Computed values

At the PBEsol with a finer k-mesh on r2SCAN+rVV10 geometries level, a ferroelectric o-phase (Pca21) Hf$_{0.5}$Zr$_{0.5}$O$_{2}$ (001) layer between two grounded Ti-terminated TiN (111) contacts (8 cation planes thick, ordered alloy, rock-salt TiN strained to fit the film, abrupt single-domain model, polarization counted from cubic fluorite, polarized from bottom to top, with one O vacancy between cation planes 5 and 6 from the bottom, on a site that is threefold in the bulk, one per 79 Å², neutral cell) (remark: not checked against measurements; the film became distorted at an interface) shows an uncorrected E$_{vac}$ relative to O$_{2}$ at 0 K of 6.24 eV.
At the PBEsol on r2SCAN geometries level, an extra In atom in amorphous Ta50C25N25 (relaxed from the largest voids, mean over sites) (remark: not checked against measurements; a learned potential made the glass) shows a solution energy with bulk indium as the reference state of 1.99 eV.
At the DFT (r2SCAN) level, hydrogen interstitial defect in a-Sn-Zn-O, Sn/Zn = 1/2 (model 2 (154 atoms/cell)) (remark: a learned potential made the glass; the activation energy is too high, to judge by measurements on In-Ga-Zn oxides) shows a long-range E$_{m}$ from the lowest-energy site in the +1 charge state of 1.17 eV.
According to RPBE//rev-vdW-DF2, the step in which adsorbed CH$_{3}$C(O)CHCHCHCH and adsorbed O react to give adsorbed CH$_{2}$C(O)CHCHCHCH and adsorbed OH on Pt(111) (remark: the barrier may be too low, as DFT didn't follow the whole path) has a reaction barrier referenced to the separately adsorbed reactants of 1.39 eV.
At the DFT (r2SCAN) level, interstitially incorporated Rh in amorphous CaMgSi$_{2}$O$_{6}$ (charge state +1, averaged over cells) (remark: not checked against measurements; a learned potential made the glass; a lower path may be missing) shows an energy barrier to migrate 10 Å from the most stable site of 2.03 eV.
At the r2SCAN + T-matrix and Boltzmann transport level, Cr on In's site in bixbyite In2O3 in Ia-3 (C2-symmetric In site, neutral, 3 unpaired electrons, 1e20 defects/cm³) (remark: this method missed its lab check; leaves out scattering by the defect's spin or reorientation) shows a κ$_{ph}$ at T = 200 K of 21.6 W/m-K, a κ$_{ph}$ at T = 400 K of 9.35 W/m-K and a κ$_{ph}$ at T = 600 K of 6.22 W/m-K.
According to PBEsol on HSE06 geometries, a Ca dopant on an Al site next to a Si dopant on an Al site in α-alumina in R$\bar{3}$c (charge -1, spin 1/2, about C1 symmetry, nucleus: Al with 6 O at 1.83 to 2.02 Å, 3.43 Å from the atom with the most spin) (remark: this charge is never the stable one) has a ²⁷Al nuclear quadrupole coupling constant (NQCC) of 2.77 MHz and a spin density integrated over the atom's Voronoi cell of 0.009 electrons.
At the r2SCAN ΔSCF on r2SCAN+rVV10 geometries level, a Cl atom (bonded to 3 W of the surface; one of 2 alike) of reacted WCl6 (split into Cl4W (on W) and 2 × Cl (on W)) on clean W(110) (at a coverage of 0.88/nm²) (remark: its lab check passed, but had no case like this; other products may be lower) shows a Cl 2p3/2 core-level binding energy relative to E$_{F}$ (calibrated against one experimental peak) of 199.53 eV.
At the optB88-vdW//rev-vdW-DF2 level, the reaction RhH(PF3)4* → RhH(PF3)3* + PF3* on Rh(111) precovered with 5.7 CO per nm² (1.57 nm² cell) (remark: the same calculation in rev-vdW-DF2 missed its lab check on clean surfaces' barriers; any barrier to entering the layer is left out) shows an energy of the activated complex relative to the reactant in the gas phase of -1.30 eV.
At the DFT (PBEsol) level, a single Cr adatom on Ru(0001) (remark: the same calculation in r2SCAN+rVV10 missed its lab check on metal adatoms; functionals disagree on its spin) shows an adsorption energy relative to the free atom (negative = bound) of -3.794 eV.
According to rev-vdW-DF2, a single O atom adsorbed on clean RuO$_{2}$(110) (remark: not checked against measurements) has an adsorption energy relative to the free atom (negative = bound) of -4.273 eV.
At the r2SCAN+rVV10//rev-vdW-DF2 level, O$_{2}$_ad → 2 O_ad on Ir(111) with a preadsorbed Cl layer of 7.8 atoms nm⁻² (slab cell with a surface area of 1.03 nm²) (remark: the same calculation in rev-vdW-DF2 missed its lab check on clean surfaces' barriers; the layer rearranges into a higher form than its reference, and a lower one may exist; the search may have missed a lower arrangement of the layer) shows a barrier height from the adsorbed reactant to the transition state of 0.25 eV, a reverse barrier referenced to the products adsorbed separately of 1.79 eV and a TS energy shift, covered minus clean surface, gas-referenced of 0.82 eV.
According to DFT (r2SCAN), a Ga atom (bonded to 4 O; 3.99 Å from the defect) at an O vacancy holding one H (charge +1; as H on metal; the missing O was bonded to 3 Ga; nearest metals Ga at 1.9 Å, Ga at 2.4 Å, Ga at 2.8 Å, Zn at 2.9 Å and Zn at 3.4 Å) in Ga-Zn-O in the amorphous phase (Ga:Zn at. ratio 1:1) (remark: not checked against measurements; a learned potential made the glass; without the cell's charged background, about 0.2 eV higher per unit of positive charge; with the core hole its sign may differ) has an initial-state Ga 1s core-level binding energy shift relative to the Ga average in the defect-free film of -0.23 eV and a Ga 1s BE shift (initial state only, same atom, defective minus pristine) of -0.12 eV.
At the binary-encounter-Bethe (BEB) theory on Hartree-Fock orbitals with an ωB97M-V threshold level, gaseous GeCl2(NMe2)2 (name: dichlorobis(dimethylamino)germane) (remark: this method missed its lab check) shows a maximum total electron ionization cross section σ$_{max}$ of 23.7 Å².
According to ωB97X-D3(BJ), the gas-phase ligand-exchange reaction RhHF$_{5}$ + AlH$_{3}$ → RhH$_{2}$F$_{4}$ + AlH$_{2}$F (remark: a species has a lower, rearranged form; a species is a high-lying quartet, not what would really form) has a length of the newly formed Rh–H bond in the first product of 1.51 Å, a Mayer bond order of the new Rh-H bond in the first product of 0.87 and a Hirshfeld partial charge on the Rh atom of the first product of 0.77 e.
According to hybrid DFT (HSE06), vacant As site near the boundary between HfO$_{2}$ and GaAs(110) (5.0 Å from interface 1 toward the GaAs bulk, top (110) GaAs/HfO$_{2}$ boundary, bonds to 4 Ga) (remark: one site in one model) has a total spin magnetic moment (q = +2) of 1 μ_B, a shortest distance between Ga atoms on opposite sides of the vacancy, charge state +2 of 4.16 Å and a Hirshfeld spin population of the most spin-polarized atom, Ga, charge state +2 of 0.36 μ_B.